Calculated properties

silicon dangling bond back-bonded to three N atoms with an O atom added, near the interface of Si₃N₄ on the polar faces of GaN, N-face (0001̄) GaN/a-Si₃N₄ interface 2, 1.0 Å into the Si₃N₄ / HSE (remark: one site in one model; a lower structure may be missing; the passivant also bonds to other atoms; its rebonding leaves an atom further out short of a bond; this method missed its lab check) / trap energy ET − EV for the +1/-1 transition, with respect to the GaN valence band 1.82 eV
S on N's site with added H near the interface of SiO2 on the polar faces of GaN, 3.9 Å inside GaN from interface 1, SiO₂/GaN on the (0001) Ga face / HISS (remark: one site in one model; the same calculation in HSE06 missed its lab check) / trap energy ET − EV for the +2/0 transition, with respect to the GaN valence band 3.09 eV